compound; case; theory; remark; saddle-point energy with respect to the gaseous reactant [eV]
the reaction Al(CH3)2F* → Al(CH3)2* + F* on Mo(110); -; rev-vdW-DF2; this method missed its lab check; -1.20
reaction Ru(EtCp)(dmpd)* → Ru(EtCp)* + dmpd* on Ru(0001); dmpd: 2,4-dimethylpentadienyl; optB88-vdW//rev-vdW-DF2; "the same calculation in rev-vdW-DF2 missed its lab check; only an estimate, as no saddle converged"; -0.69
surface reaction N2H4* → NH2NH* + H* over Rh(111) in the presence of 1.9 adsorbed acac groups per nm²; 1.57 nm² cell, acac: acetylacetonate; optB88-vdW//rev-vdW-DF2; "the same calculation in rev-vdW-DF2 missed its lab check on clean surfaces' barriers; the barrier may be too high, as the path starts above the reactants' lowest state; any barrier to entering the layer is left out"; -0.72